Simulation summary

AgAuAl₂O₄ (space group P6̄m2), uniaxial strain ε = +2% along [0001] by r²SCAN => mean lateral strain ε_lat -0.365 %
Mg₅SSeTe₃ (space group R3m), uniaxial strain ε = -1.6% along [0001] by r²SCAN => mean lateral strain ε_lat 0.462 %